DFT (r2SCAN) predicts that monoclinic SiGe2N4 (P21/m) has a lattice constant a of 7.877 angstrom, a cell length b of 3.020 angstrom, a c lattice constant of 7.900 angstrom, a crystal density of 4.660 g/cm3, a mean nearest-neighbour distance of 1.774 angstrom and a conventional unit cell angle β of 119.6 degrees.

rVV10 predicts that a neutral Se-on-S antisite defect (Se_S) (site 1 of 3) in triclinic Hf4S3Se3Te2 (P1) (24 atoms per supercell) (remark: doubtful: it relaxed to a cell whose proportions differ from the given one's by over 8%) has an electronic DOS in a window of about ±0.4 eV centered on the Fermi energy of 0.193 states/eV per atom.

DFT-PBEsol predicts that TiTa2Nb3Ge3 (R3) has a crystal density of 9.512 g/cm3, a mean nearest-neighbour distance of 2.608 angstrom, a lattice constant a of 5.683 angstrom, a c lattice constant of 16.97 angstrom, an avg. distance from Nb to its 6 NNs of 2.702 angstrom and an avg. distance from Ta to its 6 NNs of 2.706 angstrom.

hybrid DFT (HSE06) predicts that the (001) surface of Ge2Si (P21) (11.7 Å film, hydrogen-capped) has a theoretical band-gap energy of 1.8 eV.

vdW-DF2 gives hexagonal Mg2Ga(10-10) (P-62m) (14.0 Å thick film) an electronic DOS in a window of about ±0.2 eV centered on the Fermi energy of 0.389 states/eV per atom.

When undoped SrSnO3 (orthorhombic perovskite, Pnma) is measured, the band gap is 4.27 eV (indirect). HSEsol predicts that a P-for-O substitution (P_O) (4-fold site) in orthorhombic strontium stannate (SrSnO3) (Imma) (2.78% P substitution) has a theoretical widest band gap in the vicinity of the Fermi level of 1.557 eV, a theoretical ε(lowest unoccupied) − ε(highest occupied) of 1.557 eV, a net spin magnetization integrated over the cell of 1 μ_B and a largest atomic spin magnetic moment of 0.485 μ_B.

DFT (r2SCAN) gives a neutral H interstitial in CaMnFeGe2 (I-4m2) (25-atom cell) a maximum host-atom displacement Δr_max of 0.233 angstrom.

DFT (r2SCAN) predicts that monoclinic Sn3Si3CGe5 (Cm) has a lattice constant a of 13.22 angstrom, a cell length b of 3.994 angstrom and a c lattice constant of 11.30 angstrom.

DFT-PBEsol gives tetragonal NbRuNiAl(100) (I-4m2) (8.0 Å thick film) a surface energy per unit area of 2.5 J/m2.

r2SCAN+rVV10 gives Nb substituting for Al (6-fold site) in θ-Al2O3 (C2/m) (1 in 12) (remark: doubtful: it includes the strain energy of another functional's geometry) a substitutional energy of 3.9 eV.

DFT-PBEsol gives orthorhombic RuSbP (Pmn21) (remark: without LO-TO splitting) a highest Γ-point phonon frequency of 433 cm-1.

HSE06+D3(BJ) predicts that monoclinic Mo4S2Se5Te (Pm) has a theoretical widest band gap in the vicinity of the Fermi level of 1.178 eV and a theoretical ε(lowest unoccupied) − ε(highest occupied) of 1.178 eV.

PET-MAD-S 1.6 (machine-learned potential) gives the (101) surface of VMo4Ge3 (I4/mcm) (6.5 Å film) a surface energy per unit area of 2.1 J/m2.

HISS predicts that tetragonal NiAgCu2(100) (I4/mmm) (5.6 Å thick film) (remark: doubtful) has an electronic DOS in a window of about ±0.2 eV centered on the Fermi energy of 0.232 states/eV per atom.

MACE-MPA-0 (machine-learned potential) predicts that rhombohedral HfV3C4(11-20) (R-3m) (7.5 Å thick film) has a surface energy per unit area of 2.3 J/m2.

PET-OMat-S (machine-learned potential) predicts that Y3Ir2AgIn3 (P-62m) has a bulk modulus K of 90 GPa.

TM gives tetragonal CaPt4Ge2(001) (P42/mnm) (9.8 Å thick film) (remark: doubtful: it includes the strain energy of another functional's geometry) a surface energy per unit area of 1.7 J/m2.

vdW-DF3-opt2 gives tetragonal YSc2In2N5(110) (I4/mmm) (9.3 Å thick film) (remark: doubtful: it includes the strain energy of another functional's geometry) a surface energy per unit area of 1.1 J/m2.

DFT (r2SCAN) predicts that tetragonal NaAlSe2(110) (I-42d) (7.0 Å thick film) has a conduction band minimum below the vacuum level of 2.5 eV.

HSEsol gives tetragonal EuFCl (P4/nmm) a net magnetization of 2.3 μ_B/atom.

optB88-vdW predicts that the (101) surface of La9Ga4 (I4/m) (9.3 Å film) has a work function of 2.8 eV.

hybrid DFT (HSE06) gives a neutral Si vacancy (site 3 of 3) in Ti3Nb3Si4 (Amm2) (30-atom cell) an electronic DOS in a window of about ±0.4 eV centered on the Fermi energy of 0.371 states/eV per atom.

DFT (LDA) predicts that the neutral Si vacancy (V_Si) (site 3 of 5) in monoclinic Ge11Si5 (Cm) (48 atoms per supercell) has a largest atomic spin magnetic moment of 0.000 μ_B.

DFT-PBEsol gives a neutral Al vacancy in Sc5Ag4Al (P4/mmm) (40-atom cell, from the pure elements) a defect formation enthalpy ΔHf of 1.8 eV.

r2SCAN+rVV10 predicts that the neutral K vacancy (V_K) in tetragonal CsKIn2Pb2 (P4mm) (vs. pure elements, 24 atoms/cell) has a defect formation enthalpy ΔHf of 1.4 eV.

DFT (r2SCAN) gives tetragonal ScZrTiAl(100) (P4/nmm) (4.2 Å thick film) a surface energy per unit area of 1.5 J/m2.

MS1 gives an Er-for-Ta substitution (Er_Ta) in orthorhombic tantalum pentoxide (Ta2O5) (Cmmm) (1 of 12 replaced) a net spin magnetization integrated over the cell of 5 μ_B and a largest atomic spin magnetic moment of 3.065 μ_B.

DFT (r2SCAN) predicts that a Pt-for-Au substitution (Pt_Au) (site 1 of 3) in tetragonal Sr2Au4InSi3 (P-4m2) (12.5% Pt substitution) has an electronic DOS in a window of about ±0.4 eV centered on the Fermi energy of 0.371 states/eV per atom.

PBEsol+DMFT gives W substituting for Ga in Heusler Co2MnGa (Fm-3m) (1 in 8) a largest long-lived d-shell local moment in the paramagnetic state of 3.489 μ_B and an instantaneous d-shell moment (maximum over sites) of 3.657 μ_B.

r2SCAN+SOC gives the (010) surface of In5As2Sb3 (Cm) (9.0 Å film) (remark: doubtful: it includes the strain energy of another functional's geometry) a surface energy per unit area of 0.5 J/m2.

DFT (r2SCAN) gives Sn5Si3C4Ge4 (Cm) a theoretical band-gap energy of 0.0 eV.

MS-B86bl gives the (010) surface of CrAs2 (Cmc21) (11.3 Å film) (remark: doubtful: it includes the strain energy of another functional's geometry) a surface energy per unit area of 0.9 J/m2.